Within r2SCAN meta-GGA, the (3 1 1) surface of D03-ordered Fe3Al is found to have a surface energy of 2.2 J/m2.